A C atom (bonded to O and 2 C; one of 2 alike) of intact adsorbed acetylacetone (enol) on aminated m-HfO2(001) with 3.8 bridging NH2/nm² and 3.8 bridging OH/nm² (0.95 nm⁻² coverage) was studied in PBEsol ΔSCF on r2SCAN+rVV10 geometries (remark: its lab check passed, but had no case like this; the surface is metastable, as it has a lower form; at best metastable, as a reacted form is lower; less sure, as electrons probably drifted into a level that the hole pulls down), where its C 1s BE (vs. E_vac of the adsorbate-free surface, one-point calibration to experiment) equals 292.26 eV.
Si(OEt)4 adsorbed on chlorinated rutile TiO2(110), with 2.6 terminal Cl and 2.6 bridging Cl per nm² (adsorbed without dissociation, 0.87/nm²) was studied in rev-vdW-DF2//r2SCAN+rVV10 (remark: not checked against measurements; depends on the slab's thickness), where its adsorption energy, negative when adsorption is favourable equals -0.85 eV.
Within r2SCAN+rVV10, the band of the bend of OH bonded to Si (mixed with the rock of CH3 bonded to N; antisymmetric N-C stretch of CH3 bonded to N; the higher in wavenumber of 2 such; one mode per cell) at the reacting site before the step O-H* + O-SiMe2(NMe2)* → (O)2SiMe2* + HNMe2 (earlier: SiMe2(NMe2)2 binds at O-H and loses NMe2 as HNMe2) on amorphous SiO2 slab bearing 4.1 OH per square nanometer of surface (1.5 nm² supercell) (remark: one small patch, and a learned potential made the glass) is found to have a band composition (share of the assigned motion) of 38 %.
N on O's site next to Si on La's site in hexagonal La2O3 [P-3m1] (charge -2, on the O site with 6 La at 2.73 Å, atom: Si with 2 O at 1.76 Å, 1 N at 1.81 Å and 4 La at 3.20 to 3.25 Å, part of the defect) was studied in HSE06 ΔSCF on r2SCAN geometries (remark: such values missed their lab check; the frozen core may make Si's shifts 10 to 20% too large), where its Si 2p XPS chemical shift vs. Si on the La site (q = +1) equals -2.45 eV.
SiICH3* → SiCH3* + I* on Si-terminated HfSi(210) (b < c < a) was studied in harmonic transition-state theory on rev-vdW-DF2 (remark: this method missed its lab check on barriers), where its decadic logarithm of the forward rate coefficient in s⁻¹ at 200 °C equals 10.7, its decadic logarithm of the forward rate coefficient in s⁻¹ at 300 °C equals 11.0, its decadic logarithm of the forward rate coefficient in s⁻¹ at 400 °C equals 11.3 and its log10 kb (s⁻¹ per site, unit coverages) at 300 °C equals 11.7.
Within r2SCAN meta-GGA, Ru [Fm-3m] (in tension along [211], other stresses relaxed) (remark: past the first instability in r2SCAN) is found to have a d_min(Ru–Ru) at peak stress (neighbor pairs of the unstrained lattice) of 2.58 Å and a length of the longest original Ru–Ru bond at the stress maximum of 3.04 Å.
Within transition-state theory with Eckart tunneling on ωB97M-V//ωB97X-D3(BJ), the gas-phase reaction MoH2Cp2 + Si(NH2)4 → MoH2(NH2)Cp + Si(NH2)3(cyclo[CHCHCHCHCH]) (second reactant: a molecular model of an amino group; surface modeled: silicon nitride) (remark: not checked against measurements; another of the model's groups binds in the highest saddle, which may lie too low; a lower saddle may exist) is found to have a high-pressure-limit log₁₀(reaction efficiency per collision) at 100 °C of -40.7, a high-pressure-limit log₁₀(reaction efficiency per collision) at 200 °C of -33.5, a high-pressure-limit log₁₀(reaction efficiency per collision) at 300 °C of -28.8 and a high-pressure-limit log₁₀(reaction efficiency per collision) at 400 °C of -25.4.
N-on-O substitutional defect near the amorphous HfO2/amorphous InGa3Zn2O8 heterointerface (0.6 Å into the amorphous InGa3Zn2O8 from interface 1, at a site bonded to 1 Ga + 1 Hf + 1 Zn, Fermi level at the VBM of amorphous InGa3Zn2O8, against N2 molecules and O2 molecules) was studied in r2SCAN meta-GGA (remark: one site in one model; not checked against measurements), where its defect formation energy in charge state 0 equals 4.61 eV and its defect formation energy in charge state -1 equals 6.23 eV.
An O atom (neighbours Ga at 1.83 Å (which has 5 O), Ga at 1.86 Å (4 O), Zn at 2.06 Å (5 O)) in amorphous In-Ga-Zn oxide (In:Ga:Zn = 1:4:1) (defect-free, quenched sample 1, 1 eV broadening, energy scale calibrated to ZnO's measured peak) was studied in LAK with a full core hole on r2SCAN geometries (remark: such values missed their lab check; a learned potential made the glass), where its O K-edge XANES onset energy at σ = 0.25 Mb equals 532.41 eV, its E_centroid (O K-edge XAS, 528–548 eV) equals 538.69 eV, its O K-edge XAS peak position (1st of 2 peaks) equals 534.4 eV and its position of the 2nd of 2 oxygen K-edge absorption peaks equals 539.9 eV.
A vacancy of As next to interstitial H in zinc-blende GaAs [F-43m] (net spin 1 μB at charge -1 and 0 μB at charge -2) was studied in r2SCAN meta-GGA (remark: one charge is never the lowest (negative U); the same atoms are lower as another defect; from an extrapolated curve; such values missed their lab check), where its reorganisation energy λ for q = -1, starting at the q = -2 equilibrium geometry equals 0.37 eV.
Within r2SCAN meta-GGA, a Zn atom (bonded to 3 O and 1 H; to 4 O without the defect; 1.65 Å from the defect) at interstitial H (charge -1; as H on metal; nearest metals Zn at 1.6 Å, Zn at 1.7 Å, In at 3.3 Å, Zn at 3.5 Å and In at 3.6 Å) in amorphous In-Zn-O with In:Zn = 1:1 (remark: such values missed their lab check; a learned potential made the glass; usually not the lowest form at this charge) is found to have a C_Q (e²qQ/h) of ⁶⁷Zn of -17.9 MHz and a quadrupolar asymmetry parameter ηQ of 0.85.
Within HSE06 hybrid DFT, a Si dangling bond (backed by two Si and one Ge, a model of the Pb1 centre) with As in place of the Si near the interface of SiO2 on Si0.75Ge0.25(001) strained to Si (1.0 Å into the Si0.75Ge0.25 from interface 1) (remark: one site in one model) is found to have a total spin magnetisation in charge state 0 of 0.00 Bohr magnetons, a distance from the As atom to its nearest bonded neighbor, Si, in the 0 charge state of 2.358 Å and a q_IAO(As), charge state 0 of -0.21 e.
Within r2SCAN meta-GGA, an In atom (with a share of the trapped electrons; neighbours O at 2.11, 2.20, 2.21 and 2.27 Å; nearest metal In at 3.02 Å; 3.26 Å from the defect) at interstitial H (charge -1; as a hydroxyl; nearest metals Zn at 2.4 Å, Zn at 2.5 Å, Ga at 2.9 Å, Ga at 3.2 Å and In at 3.3 Å) in amorphous InGaZnO_x (In/Ga/Zn molar ratio 3/1/2) (remark: a learned potential made the glass; it may ionize in a larger cell; metals trap two of the electrons, and in HSE06 such forms are almost never as stable as charge +1; includes a lasting rearrangement of the glass) is found to have an increase in s-electron count within the atomic sphere relative to the same atom without the defect of 0.11.
An O atom (bonded to 4 Zn; 3.71 Å from the defect) at an O vacancy holding two H (charge +2; as one H on metal and a hydroxyl; the missing O was bonded to 2 In and 1 Zn; nearest metals Zn at 1.9 Å, In at 2.0 Å, In at 2.0 Å, In at 3.2 Å and Zn at 3.9 Å) in amorphous In-Zn-O with In:Zn = 1:2 was studied in r2SCAN meta-GGA (remark: such values missed their lab check; a learned potential made the glass), where its ¹⁷O quadrupole coupling constant (C_Q) equals 2.19 MHz and its quadrupolar asymmetry parameter ηQ equals 0.47.
Al-site Hf (HfAl) in theta-aluminum(III) oxide [C2/m, no. 12] (charge 0, spin 1/2, on the Al site with 6 O at a mean 1.93 Å, about Cs symmetry, nucleus: O with 2 Al at 1.76 to 1.81 Å and 1 Hf at 2.04 Å, 2.04 Å from the atom with the most spin, mean of 2 alike) was studied in PBEsol on HSE06 geometries, where its a_iso(¹⁷O) equals -31.5 MHz, its ¹⁷O anisotropic hfi parameter (A∥ − a)/2 equals -7.33 MHz, its oxygen-17 quadrupole coupling constant (QCC) equals -1.32 MHz and its net spin within the atom's Voronoi cell equals 0.073 electrons.
Si3H8(ads) → SiH3SiH2(ads) + SiH3(ads) on Si-terminated TiSi2(111) (C54 phase) precovered with 3.7×10¹⁴ N(CH3)2 per cm² (1.36 nm² surface supercell) was studied in harmonic transition-state theory on rev-vdW-DF2 (remark: this method missed its lab check on clean surfaces' barriers; an adsorbed state may be short-lived; it may split as it lands; the layer rearranges into a higher form than its reference, and a lower one may exist; a lower path, on which other bonds change too, may exist), where its decadic logarithm of the forward rate coefficient in s⁻¹ at 200 °C equals -3.8, its decadic logarithm of the forward rate coefficient in s⁻¹ at 300 °C equals -1.5 and its decadic logarithm of the forward rate coefficient in s⁻¹ at 400 °C equals 0.2.
Sn-site Ca (CaSn) in rutile tin(IV) oxide (overall spin moment 3 μB when the defect charge is +1, 2 μB when it is 0) was studied in HSE06 + one-dimensional multiphonon theory (remark: the spin is unsure; the carrier changes its orbital on the way; from an extrapolated curve; such values missed their lab check badly, and real capture can be far faster), where its hole capture cross section by direct multiphonon emission at 300 K for the defect in charge state 0 equals 3.4e-16 cm², its hole capture cross section by direct multiphonon emission at 150 K for the defect in charge state 0 equals 4.2e-17 cm², its hole capture cross section by direct multiphonon emission at 450 K for the defect in charge state 0 equals 9.1e-16 cm², its hole capture coefficient Cp at 300 K by direct multiphonon capture, initial charge state 0 equals 3.4e-09 cm³/s and its thermal activation energy of σp near 300 K, hole capture by the defect in charge state 0 equals 0.07 eV.
an N vacancy near the interface of Si3N4 on polar GaN surfaces (2.2 Å deep in a-Si3N4 on N-face GaN (000-1), interface 2, 3 Si neighbours) was studied in r2SCAN meta-GGA (remark: one site in one model; not converged with the cell's size; the same calculation in HSE06 missed its lab check), where its effective correlation energy U_eff at charge state 0 equals 0.57 eV.
The reaction Ca* + 2 F* + 2 CH3OH(g) → Ca vacancy + Ca(OCH3)2(g) + 2 HF(g) at a top Ca atom (originally bonded to 7 F) on CaF2 (111) (surface unit cell of 1.52 nm²) was studied in RPBE//r2SCAN+rVV10 (remark: r2SCAN+rVV10 missed its lab check on which materials etch), where its overall reaction energy per atom removed equals 6.12 eV.
Within HSE06 on r2SCAN geometries, an In atom (bonded to 4 O and 1 H; to 4 O without the defect; 2.02 Å from the defect) at interstitial H (charge -1; as H on metal; nearest metals In at 2.0 Å, In at 2.0 Å, Ga at 2.6 Å, Zn at 3.2 Å and In at 3.3 Å) in amorphous InGaZnO_x (In/Ga/Zn molar ratio 2/3/1) (remark: such values missed their lab check, which had only other elements; a learned potential made the glass; usually not the lowest form at this charge) is found to have a ¹¹⁵In quadrupole coupling C_Q (eQV_zz/h) of -289 MHz.
Within r2SCAN-D4//ωB97X-D3(BJ), the product complex for the gas-phase ligand-exchange reaction ZrH3F + SiH4 → ZrH4 + SiH3F (singlet spin state) (remark: not checked against measurements) is found to have a relative enthalpy ΔH at 298 K (isolated reactants taken as zero) of 53.3 kJ mol⁻¹.
Within optB86b-vdW on r2SCAN geometries, Zr on Nb's site in Nb2N [P-31m] (remark: not checked against measurements) is found to have a solution energy of Zr relative to bulk Zr and bulk Nb of -0.55 eV.
Within r2SCAN on r2SCAN+rVV10 geometries, an N atom (in C4H11N2Zr; bonded to 2 C and Zr, and to Zr of the surface) of the adsorbed product of the step O-Zr(NMe2)3* → O-Zr(NMe2)(NMeCH2)* + HNMe2 (earlier: Zr(NMe2)4 binds at O-H and loses NMe2 as HNMe2) on hydroxylated monoclinic ZrO2(-111), with 4.5 bridging OH per nm² (coverage 0.75 per nm²) (remark: the product may have lower forms) is found to have a ground-state QTAIM charge of N of -1.34 e, a q_Bader(N) with the core hole (hole charge included) of -1.23 e and a Bader electrons gained by the adsorbate upon core-hole creation (overestimates the charge transfer) of 0.23.
Within HSE06 on r2SCAN geometries, a Zn atom (bonded to 4 O; 3.09 Å from the defect) at interstitial H (charge -1; as H on metal; nearest metals Zn at 1.6 Å, Zn at 1.7 Å, Zn at 2.8 Å, Zn at 3.1 Å and Zn at 3.2 Å) in amorphous Ga-Zn-O with Ga:Zn = 1:5 (remark: such values missed their lab check; a learned potential made the glass; usually not the lowest form at this charge; includes a lasting rearrangement of the glass) is found to have a C_Q (e²qQ/h) of ⁶⁷Zn of 22.6 MHz.